First-principles data

Crystal & Symmetry & System & Functional & Remark & Result \\
\hline
Mo(110) bearing 5.4 terrace Cl per nm² & - & etch step *MoCl2 + *Cl → MoCl3(g) (the Mo is an adatom, and takes Cl from the terrace), A = 1.12 nm² per surface cell & r2SCAN+rVV10 & a structure isn't fully relaxed & zero-point correction to the activation barrier -0.02 eV \\
polar Pca2₁ phase of ZrO₂ with 6.25 cat.% Al and compensating vacancies on 1.56% of O sites & - & (001) thin film, in-plane biaxial strain -2%, one Zr₃₀Al₂O₆₃ quasirandom supercell, homogeneous ferroelectric switching with the path passing through the tetragonal polymorph & DFT (LDA) & the same calculation in r2SCAN+rVV10 missed its lab check; real films switch at far lower fields & intrinsic coercive field from the path's steepest slope (forward) 13.4 MV/cm; intrinsic coercive field from the path's steepest slope (backward) 9.9 MV/cm \\
fluorinated (1̄11) surface of monoclinic ZrO₂ with 18.0 F atoms per nm² & - & reaction ZrH3* + F* → Zr vacancy + ZrH3F(g) at a top Zr atom (originally bonded to already come out onto the surface, 6.4 Å from its site, and has 6 F), rebuilt surface structure, A_cell = 1.33 nm² & rev-vdW-DF2//r2SCAN+rVV10 & not checked against measurements; includes a rearrangement of the surface; the surface has many rebuilt forms, and lower ones may exist; the surface is metastable, as it has a lower form & desorption energy of the etch product 3.36 eV \\
orthorhombic GeAsSe & Pnna & Mo at an interstitial site (Moᵢ) & DFT-HSE06 & this charge state isn't settled & distance from the Mo atom to its nearest neighbour, Se (charge +3) 2.56 Å; distance from the Mo atom to its nearest neighbour, Ge (charge +2) 2.57 Å; distance from the Mo atom to its nearest neighbour, Ge (charge +1) 2.41 Å; distance from the Mo atom to its nearest neighbour, Ge (charge 0) 2.46 Å; distance from the Mo atom to its nearest neighbour, Ge (charge -1) 2.43 Å; distance from the Mo atom to its nearest neighbour, Ge (charge -4) 2.46 Å \\
cubic BN (boron nitride) & F4̄3m & Na at an interstitial site (Naᵢ) & DFT-r2SCAN & - & distance from the Na atom to its nearest neighbour, B (charge +1) 1.78 Å; distance from the Na atom to its nearest neighbour, B (charge 0) 1.79 Å \\
bulk LaF3 & P-3c1 & etch reaction LaF3(s) + CH3SH(g) → LaF2(SCH3)(g) + HF(g) & r2SCAN+rVV10 & - & overall reaction energy per atom removed 5.52 eV \\
OH-terminated wurtzite ZnO(0001) (5.6 bridging OH nm⁻²) & - & band of the bend of OH bonded to three Zn (the higher in wavenumber of 2 such; 2 modes per cell) at the reacting site before the step O-H* + SiMe3(NMe2) → O-SiMe3* + HNMe2, A_cell = 1.1 nm² & rev-vdW-DF2 & not checked against measurements; the slab has an unscreened polarization field & infrared intensity (per cell, field normal to the surface) 1.6 km/mol \\
B/Ta co-substituted rutile TiO₂ (1 B and 1 Ta per 8 f.u., each replacing one Ti) & - & most stable configuration found, cell and ions fully relaxed, P1 symmetry, ideal rutile axes (a ≤ b) & DFT-PBEsol & the same calculation in PBEsol on the r2SCAN+rVV10 structure missed its lab check & optical permittivity along a 6.06; optical permittivity along b 6.27; optical permittivity along c 7.20 \\
amorphous InGaZnO4 & - & O atom (bonded to 1 In and 2 Ga; 2.57 Å from the defect) at an O vacancy (charge 0; the missing O was bonded to 3 In and 1 Ga; nearest metals In at 1.8 Å, In at 2.0 Å, In at 2.2 Å, Ga at 2.4 Å and Ga at 3.3 Å) & HSE06 on r2SCAN geometries & such values missed their lab check; a learned potential made the glass & quadrupole coupling C_Q of ¹⁷O 6.65 MHz \\
TiCl₄(ads) → TiCl₃(ads) + Cl(ads) on TiSi₂(111) (C54 phase, Si termination, Ti precoverage 17.6 nm⁻²) & - & lateral cell area: 1.36 nm² & harmonic transition-state theory on r2SCAN+rVV10//rev-vdW-DF2 & the same calculation in rev-vdW-DF2 missed its lab check on clean surfaces' barriers; the program warned about an electronic state; may be too fast, as any rise to the separated fragments isn't counted & log10 of the reaction probability per collision from the gas (300 °C) 0.0 \\
monoclinic As₂Se₃ (arsenic triselenide) & C2/m & H at an interstitial site (Hᵢ) & r2SCAN+rVV10 with HSE06 band edges & a lower state may be missing; this method missed its lab check & highest stable charge 1 e; lowest stable charge -1 e \\
bare Cu(100) surface & - & ordered monolayer of the sulfonic acid C12H26O3S (R-SO3H → RSO3* + ½ H2, R = dodecyl), coverage 5.26 molecules nm⁻², 2 per surface cell & BEEF-vdW on rev-vdW-DF2 geometries & not checked against measurements & reaction energy per molecule (from the uncoated surface and the gas, negative if favourable) -1.29 eV; work function of the uncoated surface 4.73 eV \\
heavily doped InAs (F-43m) with 3.12% substitution of In by Ge ([Ge] = 5.6×10²⁰ cm⁻³) & - & neutral dopants in a periodic supercell, lattice constants fixed at the undoped r2SCAN+rVV10 values, without SOC & DFT-r2SCAN & not checked against measurements; the sampled k-points may miss some valleys & Fermi level above the conduction band edge (undoped host with as many electrons in jellium) 1.312 eV \\
amorphous Al₂O₃ surface bearing 7.2 OH groups per nm² & - & reaction Mo(CO)6 → Mo(CO)5* + CO at a full inhibitor layer of 1-octanethiol (bound by OctSH + OH* → C8H17S* + H2O; 4.5 per nm²), less one molecule per cell,, slab cell with a surface area of 1.11 nm² & HSE06-D3(BJ)//r2SCAN+rVV10 & not checked against measurements; from a constrained structure, not a true saddle; one patch of a glass that a learned potential made; the slab has a lower form & transition-state energy (relative to the separated reactants) 4.12 eV; activation barrier (from the adsorbed state) 4.63 eV \\
an isolated pair of neutral H and Ar atoms & - & lowest electronic state found, head-on collision, by centre-of-mass energy & scalar-relativistic Hartree-Fock & not checked against measurements & distance of closest approach (at 1000 eV) 0.1261 Å; distance of closest approach (at 3000 eV) 0.0592 Å \\
bare Ir(111) & - & ordered monolayer of the thiol C4H10S (R-SH → RS* + ½ H2, R = butyl), 4.49 molecules per nm², 2 per cell & r2SCAN+rVV10 on rev-vdW-DF2 geometries & not checked against measurements; a thicker slab probably binds a little more strongly & reaction energy per molecule (from the uncoated surface and the gas, negative if favourable) -2.13 eV \\
amorphous Si3N4 with 4.3 NH2 and 4.3 NH per nm² & - & reaction [C2H3O2]* + HfCp(OMe)3 → OMe* + [C2H3O2]Hf(C5H5)(OMe)2 (HfCp(OMe)3 = (cyclopentadienyl)trimethoxohafnium) at a full inhibitor layer of acetic acid (bound by AcOH + NH2* → C2H3O2* + NH3; 4.3 per nm²), less one molecule per cell,, 1.16 nm² cell, gas at 10 Pa & transition-state theory on optB88-vdW//r2SCAN+rVV10 & not checked against measurements; its edge-sharing tetrahedra may be unusually reactive; one patch of a glass that a learned potential made; the slab has a lower form; with estimated vibrations & log10 of the rate constant of the reaction from the adsorbed state in s⁻¹ (250 °C) -8.4 \\
an O vacancy with added F near the interface of HfO2/SiO2 on Si0.75Ge0.25(001) strained to Si & - & 0.1 Å into the amorphous SiO2 from interface 1, the upper (001) face of Si0.75Ge0.25 against SiO2 & DFT-r2SCAN & one site in one model; a metastable level in HSE06; the same calculation in HSE06 missed its lab check & transition level above valence band of Si0.75Ge0.25 (+1/0) 0.41 eV; transition level above valence band of Si0.75Ge0.25 (0/-1) 0.16 eV \\
orthorhombic NiAl₃ & Pnma & randomly distributed Al_Ni substitutional defects, 6.2 defects per 100 lattice sites, i.e. 25% of the Ni sublattice & r2SCAN on PBEsol geometries & many defects may have changed form on relaxing; a cell changed shape, which a film might not allow & rough share of the projected density of states at the Fermi level (on Al) 44 %; rough share of the projected density of states at the Fermi level (on Ni) 56 % \\
tetragonal TaP (tantalum phosphide) & I4₁md & suspended 0.92 nm diameter [110]-oriented nanowire, wire stoichiometry Ta₁₀P₁₀, 20 atoms in the 1D unit cell & DFT-r2SCAN & - & density of states at the Fermi level 0.312 states/(eV atom) \\
coincidence interface of Si-terminated CoSi2(111) with two sheets of graphene & - & 3:7 surface unit cell match, twist angle 10.9°, graphene strain 0.1% and 0.1% & rev-vdW-DF2 & not checked against measurements; an idealized interface & work of cleaving inside the CoSi2, leaving its interfacial layer attached 3.23 J/m² \\
gas-phase reaction SiH3(GeH3) → SiH2 + GeH4 & - & - & transition-state theory on ωB97M-V & not checked against measurements; the saddle lies below the separated products & log10 of the high-pressure rate constant in s⁻¹ (200 °C) -8.9; log10 of the high-pressure rate constant in s⁻¹ (300 °C) -4.8; log10 of the high-pressure rate constant in s⁻¹ (400 °C) -2.1 \\
SiO₂(101) surface in the α-cristobalite phase with a silanol number of 4.9 OH/nm² (single silanols) & - & etch step (*O)3ZrF + HF(g) → (*O)2ZrF2···*OH (HF adding across the Zr-O back bond; Zr in place of the reacting Si atom), 1.63 nm² slab model & RPBE//r2SCAN+rVV10 & not checked against measurements & reaction energy (from the separated reactants to the product) -0.39 eV; reaction energy (from the separated reactants to the product, at the best site found) -0.92 eV \\
gaseous AsClBr & - & name: bromochloroarsenic & CCSD(T)//ωB97X-D3(BJ) & not checked against measurements; a ground state's spin is unsure & adiabatic electron affinity 1.87 eV; anion vertical detachment energy 1.98 eV \\
cubic Pt (platinum) & Fm3̄m & suspended 0.63 nm diameter [100]-oriented nanowire, periodic cell containing 8 atoms & DFT-PBEsol & not checked against measurements & excess energy over the bulk crystal (0 K) 1.550 eV/atom; excess energy per nominal surface area (0 K) 2.58 J/m² \\
bare RuAl(110) & - & Al atom (bonded to 2 C, and to 2 Ru of the surface) of intact adsorbed AlHMe2, coverage 1.00 per nm² & PBEsol ΔSCF on r2SCAN+rVV10 geometries & its lab check passed, but had no case like this; partly dissociated, with a bond stretched by over 18%; its calibration, in a metal, may not carry over; at best metastable, as a reacted form is lower & core-level Al 2p3/2 binding energy (from the Fermi level, calibrated to one measured line) 71.83 eV \\
splitting of a free NbH₃ molecule into neutral NbH₂ and H fragments & - & - & ωB97M-V//ωB97X-D3(BJ) & not checked against measurements; a structure keeps a stray imaginary mode & bond dissociation energy at 0 K 2.78 eV \\
amorphous In-Ga-Zn-O (In:Ga:Zn = 1:3:6) & - & Zn atom (bonded to 4 O; 3.46 Å from the defect) at interstitial H (charge -1; as a hydroxyl; nearest metals Zn at 2.4 Å, Ga at 2.4 Å, Zn at 2.6 Å, Ga at 2.9 Å and Zn at 3.2 Å) & LAK on r2SCAN geometries & such values missed their lab check; a learned potential made the glass; it may ionize in a larger cell; metals trap two of the electrons, and in HSE06 such forms are almost never as stable as charge +1 & quadrupole coupling C_Q of ⁶⁷Zn 14.6 MHz \\
HNEtMe adsorbed on bare Co(0001) & - & adsorbed as the whole molecule, 1.19 per square nanometre & r2SCAN+rVV10 & - & net Bader charge on the adsorbate 0.05 e; work function change on adsorption -1.34 eV; magnitude of the adsorbate's Hirshfeld spin moment 0.06 μB \\
short-circuited Pd(001)/BaTiO₃(001)/Pd(001) capacitor with a tetragonal P4mm film & - & 16 cation planes thick, ending in TiO2 below and BaO above, fcc Pd strained to fit the film, abrupt single-domain model, polarized toward the top interface & HSE06 band edges on the r2SCAN+rVV10 line-up & this method missed its lab check & electron barrier (interface that the polarization points away from) 0.95 eV; electron barrier (interface that the polarization points toward) 1.12 eV; hole barrier (interface that the polarization points away from) 2.38 eV; hole barrier (interface that the polarization points toward) 2.22 eV \\
bare Ru(0001) & - & inhibitor layer of 1,2-ethanedithiol (bound by ethanedithiol → C2H5S2* + ½ H2), 1.57 nm² cell & r2SCAN+rVV10 & this method missed its lab check on layers' densities and losses & reaction energy per added molecule (from 0 to 0.6 per nm²) -3.82 eV; reaction energy per added molecule (from 0.6 to 1.3 per nm²) -3.57 eV; reaction energy per added molecule (from 1.3 to 1.9 per nm²) -3.41 eV; reaction energy per added molecule (from 1.9 to 2.5 per nm²) -3.33 eV; reaction energy per added molecule (from 2.5 to 3.2 per nm²) -3.10 eV; reaction energy per added molecule (from 3.2 to 3.8 per nm²) -1.69 eV \\
detachment of one carbon atom from a C4* star to form CCC* and C* on NbSi₂(101̄2) with Si termination & - & star-C4: three bare carbon atoms around a fourth & optB88-vdW//rev-vdW-DF2 & the same calculation in rev-vdW-DF2 missed its lab check; the surface itself rearranges & activation barrier from the adsorbed reactant 0.85 eV \\